wurtzite ZnO in P63mc, Li on Zn's site next to a vacancy of Zn, charge -2, spin 1/2, about C1 symmetry, nucleus: Zn with 4 O at 1.94 to 1.99 Å, 3.48 Å from the atom with the most spin by DD-PBE0 on HSE06 geometries (remark: the isotropic part lacks core polarization) -> isotropic part of the zinc-67 hyperfine coupling -1.00 MHz, axial component (A∥ − A_iso)/2 of the ⁶⁷Zn hyperfine tensor 0.09 MHz